Calculated properties

r2SCAN run on Pd4Cu3Ge [I4/mmm] (remark: elastically unstable) finished: ρ = 10.6 g/cm^3
r2SCAN + spin-orbit coupling run on Cd2P2Se6 [C2/m] finished: SOC-induced valence-band spin splitting = 0.00 meV, valence-band spin-splitting strength α_v = 0.00 eV Å, conduction-band spin splitting = 0.00 meV, conduction band spin splitting parameter α_c = 0.00 eV Å
r2SCAN+U run on CrSnMoO6 [P42nm] finished: μ_0M = 0.47 T
r2SCAN run on Zr6WGa2 [P-62m] finished: worst-axis resistivity scaling figure of merit ρ_0 × λ = 31.2 ×10⁻¹⁶ Ω m²